Formula; Symmetry; Method; Result
RhMn3N antiperovskite; -; r2SCAN; "mean atoms-in-molecules (AIM) charge on Mn 0.91 e; mean atoms-in-molecules (AIM) charge on Rh -1.12 e; mean atoms-in-molecules (AIM) charge on N -1.62 e"
Ca6Pd2Bi; Immm; r2SCAN; "mean atoms-in-molecules (AIM) charge on Pd -2.14 e; mean atoms-in-molecules (AIM) charge on Bi -2.16 e"
SnRb2AsH; P21/m, no. 11; r2SCAN+rVV10; "mean atoms-in-molecules (AIM) charge on Rb 0.75 e; mean atoms-in-molecules (AIM) charge on Sn 0.24 e; mean atoms-in-molecules (AIM) charge on As -1.20 e; mean atoms-in-molecules (AIM) charge on H -0.53 e"
PdRh5Hf6; Immm, no. 71; r2SCAN; "mean atoms-in-molecules (AIM) charge on Hf 1.62 e; mean atoms-in-molecules (AIM) charge on Rh -1.64 e; mean atoms-in-molecules (AIM) charge on Pd -1.51 e"
AmCrSr2O6; P21/c, no. 14; r2SCAN+U; "mean atoms-in-molecules (AIM) charge on Sr 1.62 e; mean atoms-in-molecules (AIM) charge on Cr 1.92 e; mean atoms-in-molecules (AIM) charge on Am 2.35 e; mean atoms-in-molecules (AIM) charge on O -1.25 e"
Ce3Rb3GeS8; R-3m, no. 166; r2SCAN+rVV10; "mean atoms-in-molecules (AIM) charge on Rb 0.82 e; mean atoms-in-molecules (AIM) charge on Ce 1.95 e; mean atoms-in-molecules (AIM) charge on Ge 0.93 e; mean atoms-in-molecules (AIM) charge on S -1.15 e"
ZnAu6Sr; P4/mmm, no. 123; r2SCAN; "mean atoms-in-molecules (AIM) charge on Sr 1.47 e; mean atoms-in-molecules (AIM) charge on Au -0.35 e; mean atoms-in-molecules (AIM) charge on Zn 0.65 e"
Ba2Pd4Ge3Bi; P-4m2; r2SCAN; "mean atoms-in-molecules (AIM) charge on Ba 1.29 e; mean atoms-in-molecules (AIM) charge on Pd -0.61 e; mean atoms-in-molecules (AIM) charge on Ge -0.06 e; mean atoms-in-molecules (AIM) charge on Bi 0.03 e"
C8H7F3O6PbS; P-1, no. 2; r2SCAN+rVV10; "mean atoms-in-molecules (AIM) charge on Pb 1.50 e; mean atoms-in-molecules (AIM) charge on H 0.23 e; mean atoms-in-molecules (AIM) charge on C 0.41 e; mean atoms-in-molecules (AIM) charge on O -1.31 e; mean atoms-in-molecules (AIM) charge on S 3.48 e; mean atoms-in-molecules (AIM) charge on F -0.67 e"
Cu2SrGeSi; I4mm, no. 107; r2SCAN; "mean atoms-in-molecules (AIM) charge on Sr 1.36 e; mean atoms-in-molecules (AIM) charge on Cu -0.20 e; mean atoms-in-molecules (AIM) charge on Ge -0.60 e; mean atoms-in-molecules (AIM) charge on Si -0.37 e"
TiCoSe4; P2/m, no. 10; r2SCAN+rVV10; "mean atoms-in-molecules (AIM) charge on Co 0.57 e; mean atoms-in-molecules (AIM) charge on Ti 1.68 e; mean atoms-in-molecules (AIM) charge on Se -0.56 e"
La8Sb4Te3; C2/m, no. 12; r2SCAN+rVV10; "mean atoms-in-molecules (AIM) charge on La 1.41 e; mean atoms-in-molecules (AIM) charge on Sb -1.72 e; mean atoms-in-molecules (AIM) charge on Te -1.46 e"
GaHo; Cmcm, no. 63; r2SCAN; "mean atoms-in-molecules (AIM) charge on Ho 1.45 e; mean atoms-in-molecules (AIM) charge on Ga -1.45 e"
BeLaH5; Imm2, no. 44; r2SCAN; "mean atoms-in-molecules (AIM) charge on La 1.88 e; mean atoms-in-molecules (AIM) charge on Be 1.64 e; mean atoms-in-molecules (AIM) charge on H -0.70 e"
SnNiAg2F8; P2/m, no. 10; r2SCAN+U; "mean atoms-in-molecules (AIM) charge on Ag 0.82 e; mean atoms-in-molecules (AIM) charge on Ni 1.49 e; mean atoms-in-molecules (AIM) charge on Sn 2.82 e; mean atoms-in-molecules (AIM) charge on F -0.74 e"
Ga4La3Ge; I4/mcm, no. 140; r2SCAN; "mean atoms-in-molecules (AIM) charge on La 1.40 e; mean atoms-in-molecules (AIM) charge on Ga -0.70 e; mean atoms-in-molecules (AIM) charge on Ge -1.41 e"
Ru5MgY2B2; P4/mbm, no. 127; r2SCAN; "mean atoms-in-molecules (AIM) charge on Y 1.62 e; mean atoms-in-molecules (AIM) charge on Mg 1.54 e; mean atoms-in-molecules (AIM) charge on Ru -0.82 e; mean atoms-in-molecules (AIM) charge on B -0.35 e"
BaYB2O6; R-3, no. 148; r2SCAN; "mean atoms-in-molecules (AIM) charge on Ba 1.69 e; mean atoms-in-molecules (AIM) charge on Y 2.32 e; mean atoms-in-molecules (AIM) charge on B 2.42 e; mean atoms-in-molecules (AIM) charge on O -1.47 e"
Mg4La; Immm, no. 71; r2SCAN; "mean atoms-in-molecules (AIM) charge on La 0.56 e; mean atoms-in-molecules (AIM) charge on Mg -0.07 e"
Al5Pt3La2; Cmc21, no. 36; r2SCAN; "mean atoms-in-molecules (AIM) charge on La 1.40 e; mean atoms-in-molecules (AIM) charge on Pt -3.24 e; mean atoms-in-molecules (AIM) charge on Al 1.38 e"
ZnTlRbI4; P21/m, no. 11; r2SCAN+rVV10; "mean atoms-in-molecules (AIM) charge on Rb 0.83 e; mean atoms-in-molecules (AIM) charge on Tl 0.65 e; mean atoms-in-molecules (AIM) charge on Zn 0.79 e; mean atoms-in-molecules (AIM) charge on I -0.57 e"
Sn3MnTe4; Cmmm, no. 65; r2SCAN+rVV10; "mean atoms-in-molecules (AIM) charge on Mn 0.99 e; mean atoms-in-molecules (AIM) charge on Sn 0.70 e; mean atoms-in-molecules (AIM) charge on Te -0.77 e"
Pb4Pt2BaNa; Amm2, no. 38; r2SCAN; "mean atoms-in-molecules (AIM) charge on Na 0.83 e; mean atoms-in-molecules (AIM) charge on Ba 1.25 e; mean atoms-in-molecules (AIM) charge on Pt -1.12 e; mean atoms-in-molecules (AIM) charge on Pb 0.04 e"
Np2Pa2S7; Cm, no. 8; r2SCAN; "mean atoms-in-molecules (AIM) charge on Pa 2.24 e; mean atoms-in-molecules (AIM) charge on Np 1.85 e; mean atoms-in-molecules (AIM) charge on S -1.17 e"
Ti3TaRu4; I4/mmm; r2SCAN; "mean atoms-in-molecules (AIM) charge on Ti 1.45 e; mean atoms-in-molecules (AIM) charge on Ta 1.18 e; mean atoms-in-molecules (AIM) charge on Ru -1.39 e"
BaRuO5; R-3c; r2SCAN; "mean atoms-in-molecules (AIM) charge on Ba 1.71 e; mean atoms-in-molecules (AIM) charge on Ru 2.47 e; mean atoms-in-molecules (AIM) charge on O -0.84 e"
Sc5Si2As; I4/mcm, no. 140; r2SCAN; "mean atoms-in-molecules (AIM) charge on Sc 1.31 e; mean atoms-in-molecules (AIM) charge on Si -2.08 e; mean atoms-in-molecules (AIM) charge on As -2.18 e"
BiHf4AsP2; P-6m2, no. 187; r2SCAN; "mean atoms-in-molecules (AIM) charge on Hf 1.66 e; mean atoms-in-molecules (AIM) charge on Bi -1.17 e; mean atoms-in-molecules (AIM) charge on As -1.52 e; mean atoms-in-molecules (AIM) charge on P -1.97 e"
In2MgPbI6; R3, no. 146; r2SCAN+rVV10; "mean atoms-in-molecules (AIM) charge on Pb 1.03 e; mean atoms-in-molecules (AIM) charge on Mg 1.68 e; mean atoms-in-molecules (AIM) charge on In 0.66 e; mean atoms-in-molecules (AIM) charge on I -0.67 e"
Fe12Mn17; I-43m, no. 217; r2SCAN; "mean atoms-in-molecules (AIM) charge on Mn 0.24 e; mean atoms-in-molecules (AIM) charge on Fe -0.35 e"
Al2ZnAgY4; R-3m, no. 166; r2SCAN; "mean atoms-in-molecules (AIM) charge on Y 1.47 e; mean atoms-in-molecules (AIM) charge on Ag -1.40 e; mean atoms-in-molecules (AIM) charge on Zn -1.20 e; mean atoms-in-molecules (AIM) charge on Al -1.64 e"
Zr4Sc5N10; C2/m, no. 12; r2SCAN; "mean atoms-in-molecules (AIM) charge on Sc 1.86 e; mean atoms-in-molecules (AIM) charge on Zr 2.27 e; mean atoms-in-molecules (AIM) charge on N -1.84 e"